Calculated properties

trigonal Cr2SeS3 [P3m1] / r2SCAN+rVV10 / pressure derivative of the band gap: 6.0 meV/GPa / calculated ∂Eg/∂(ln V): -0.19 eV / calculated direct-gap volume deformation potential aV: -0.85 eV / d ln μ/d ln V of the magnetic moment μ: 0.79 / bulk modulus B: 31.3 GPa
orthorhombic Cs3ZnI5 [Pnma] / r2SCAN+rVV10 / pressure derivative of the band gap: 16.1 meV/GPa / calculated ∂Eg/∂(ln V): -0.19 eV / calculated direct-gap volume deformation potential aV: -0.19 eV / bulk modulus B: 11.9 GPa
K2SbF5 [Cmcm] / DFT (r2SCAN) / pressure derivative of the band gap: 4.4 meV/GPa / calculated ∂Eg/∂(ln V): -0.09 eV / calculated direct-gap volume deformation potential aV: -0.20 eV / bulk modulus B: 20.9 GPa
monoclinic BaAgAuSnSe4 [C2] / r2SCAN+rVV10 / pressure derivative of the band gap: -128 meV/GPa / calculated ∂Eg/∂(ln V): 4.11 eV / calculated direct-gap volume deformation potential aV: 4.13 eV / bulk modulus B: 32.1 GPa
Li2SO4·H2O [P21] / DFT (r2SCAN) / pressure derivative of the band gap: 152 meV/GPa / calculated ∂Eg/∂(ln V): -4.61 eV / calculated direct-gap volume deformation potential aV: -4.71 eV / bulk modulus B: 30.2 GPa [lab value: bulk modulus 25.4 GPa (single crystal, 298 K, Reuss value from measured single-crystal elastic constants)]
tetragonal BaNd2ZnO5 [I4/mcm] / DFT (r2SCAN) (remark: 4f levels left out) / pressure derivative of the band gap: -8.0 meV/GPa / calculated ∂Eg/∂(ln V): 1.03 eV / calculated direct-gap volume deformation potential aV: 0.02 eV / bulk modulus B: 128 GPa
monoclinic ZnV2O4 [Cm] / r2SCAN+U / pressure derivative of the band gap: -10.2 meV/GPa / calculated ∂Eg/∂(ln V): 1.96 eV / calculated direct-gap volume deformation potential aV: 2.09 eV / d ln μ/d ln V of the magnetic moment μ: 0.24 / bulk modulus B: 191 GPa
AsOF [Cc] / r2SCAN+rVV10 / pressure derivative of the band gap: -39.4 meV/GPa / calculated ∂Eg/∂(ln V): 0.61 eV / calculated direct-gap volume deformation potential aV: 0.76 eV / bulk modulus B: 15.5 GPa
Ag2ReCl6 [R-3] / r2SCAN+rVV10 / pressure derivative of the band gap: -44.6 meV/GPa / calculated ∂Eg/∂(ln V): 1.26 eV / calculated direct-gap volume deformation potential aV: 0.98 eV / d ln μ/d ln V of the magnetic moment μ: 0.09 / bulk modulus B: 28.1 GPa
tetragonal CuMoSbO6 [P42nm] / r2SCAN+U / pressure derivative of the band gap: 7.7 meV/GPa / calculated ∂Eg/∂(ln V): -1.58 eV / d ln μ/d ln V of the magnetic moment μ: 0.11 / bulk modulus B: 207 GPa
tetragonal Sr3MnSnO7 [I4mm] / r2SCAN+U / pressure derivative of the band gap: 29.0 meV/GPa / calculated ∂Eg/∂(ln V): -4.19 eV / calculated direct-gap volume deformation potential aV: -4.19 eV / d ln μ/d ln V of the magnetic moment μ: 0.47 / bulk modulus B: 144 GPa
tetragonal Tl9GdTe6 [I4/m] / r2SCAN+rVV10 / pressure derivative of the band gap: -94.7 meV/GPa / calculated ∂Eg/∂(ln V): 2.87 eV / calculated direct-gap volume deformation potential aV: 2.17 eV / d ln μ/d ln V of the magnetic moment μ: 0.00 / bulk modulus B: 30.3 GPa
CuSn(SO4)2 [P-1] / DFT (r2SCAN) / pressure derivative of the band gap: -62.6 meV/GPa / calculated ∂Eg/∂(ln V): 3.39 eV / calculated direct-gap volume deformation potential aV: 3.24 eV / d ln μ/d ln V of the magnetic moment μ: 0.08 / bulk modulus B: 54.1 GPa
tetragonal Ca3Mn2O6 [I4/mmm] / r2SCAN+U / pressure derivative of the band gap: -7.3 meV/GPa / calculated ∂Eg/∂(ln V): 0.97 eV / calculated direct-gap volume deformation potential aV: 0.97 eV / d ln μ/d ln V of the magnetic moment μ: 0.27 / bulk modulus B: 134 GPa
orthorhombic SrGd2O4 [Pnma] / DFT (r2SCAN) / pressure derivative of the band gap: -16.2 meV/GPa / calculated ∂Eg/∂(ln V): 1.64 eV / calculated direct-gap volume deformation potential aV: 1.64 eV / d ln μ/d ln V of the magnetic moment μ: 0.01 / bulk modulus B: 101 GPa
orthorhombic ScVCo2Sb2 [Pmn21] / DFT (r2SCAN) / pressure derivative of the band gap: 2.3 meV/GPa / calculated ∂Eg/∂(ln V): -0.32 eV / calculated direct-gap volume deformation potential aV: -0.81 eV / bulk modulus B: 138 GPa
trigonal CsFeMo2O8 [P-3m1] / r2SCAN+U / pressure derivative of the band gap: 22.9 meV/GPa / calculated ∂Eg/∂(ln V): -0.56 eV / calculated direct-gap volume deformation potential aV: -0.60 eV / d ln μ/d ln V of the magnetic moment μ: 0.01 / bulk modulus B: 24.4 GPa
monoclinic Mn2Ti2O7 [C2/m] / r2SCAN+U / pressure derivative of the band gap: 11.7 meV/GPa / calculated ∂Eg/∂(ln V): -1.22 eV / calculated direct-gap volume deformation potential aV: -1.13 eV / d ln μ/d ln V of the magnetic moment μ: 0.20 / bulk modulus B: 104 GPa
C4H12O3P2 [C2/c] / r2SCAN+rVV10 / pressure derivative of the band gap: 170 meV/GPa / calculated ∂Eg/∂(ln V): -2.02 eV / calculated direct-gap volume deformation potential aV: -2.02 eV / bulk modulus B: 11.9 GPa
orthorhombic CH3Cl [Cmc21] / r2SCAN+rVV10 / pressure derivative of the band gap: 37.8 meV/GPa / calculated ∂Eg/∂(ln V): -0.39 eV / calculated direct-gap volume deformation potential aV: -0.75 eV / bulk modulus B: 10.3 GPa
SrNH [Pnma] / DFT (r2SCAN) / pressure derivative of the band gap: -44.4 meV/GPa / calculated ∂Eg/∂(ln V): 2.34 eV / calculated direct-gap volume deformation potential aV: 4.89 eV / bulk modulus B: 52.7 GPa
RbPO2F2 [Pnma] / DFT (r2SCAN) / pressure derivative of the band gap: 146 meV/GPa / calculated ∂Eg/∂(ln V): -2.47 eV / calculated direct-gap volume deformation potential aV: -2.50 eV / bulk modulus B: 16.9 GPa
cubic TiMnCoGe [F-43m] / DFT (r2SCAN) / pressure derivative of the band gap: 4.0 meV/GPa / calculated ∂Eg/∂(ln V): -0.88 eV / calculated direct-gap volume deformation potential aV: -0.32 eV / bulk modulus B: 221 GPa
trigonal BaCu2GeS4 [P3121] / DFT (r2SCAN) / pressure derivative of the band gap: 68.9 meV/GPa / calculated ∂Eg/∂(ln V): -4.34 eV / calculated direct-gap volume deformation potential aV: -4.28 eV / bulk modulus B: 63.1 GPa
triclinic PtTeBr2 [P-1] / r2SCAN+rVV10 / pressure derivative of the band gap: -276 meV/GPa / calculated ∂Eg/∂(ln V): 5.69 eV / calculated direct-gap volume deformation potential aV: 1.87 eV / bulk modulus B: 20.6 GPa
orthorhombic ThNbN3 [Cmcm] / DFT (r2SCAN) / pressure derivative of the band gap: -8.0 meV/GPa / calculated ∂Eg/∂(ln V): 1.36 eV / calculated direct-gap volume deformation potential aV: 1.40 eV / bulk modulus B: 170 GPa
Cu6TaVSe8 [P-4m2] / DFT (r2SCAN) / pressure derivative of the band gap: 10.4 meV/GPa / calculated ∂Eg/∂(ln V): -0.40 eV / bulk modulus B: 38.8 GPa
orthorhombic MgCd2Se3 [Imm2] / r2SCAN+rVV10 / pressure derivative of the band gap: 54.7 meV/GPa / calculated ∂Eg/∂(ln V): -2.88 eV / calculated direct-gap volume deformation potential aV: -2.88 eV / bulk modulus B: 52.7 GPa
AsS2 [C2/m] / r2SCAN+rVV10 / pressure derivative of the band gap: 18.6 meV/GPa / calculated ∂Eg/∂(ln V): -0.43 eV / calculated direct-gap volume deformation potential aV: 2.58 eV / bulk modulus B: 23.1 GPa
AgAsP2Se6 [R-3] / r2SCAN+rVV10 / pressure derivative of the band gap: -115 meV/GPa / calculated ∂Eg/∂(ln V): 2.52 eV / calculated direct-gap volume deformation potential aV: 2.33 eV / bulk modulus B: 21.9 GPa
Bi2MgMnO6 [R3] / r2SCAN+U / pressure derivative of the band gap: 27.1 meV/GPa / calculated ∂Eg/∂(ln V): -3.00 eV / calculated direct-gap volume deformation potential aV: -2.61 eV / d ln μ/d ln V of the magnetic moment μ: 0.37 / bulk modulus B: 111 GPa
monoclinic NaBC6H3F5 [P21] / r2SCAN+rVV10 / pressure derivative of the band gap: -30.8 meV/GPa / calculated ∂Eg/∂(ln V): 0.49 eV / calculated direct-gap volume deformation potential aV: -0.11 eV / bulk modulus B: 15.9 GPa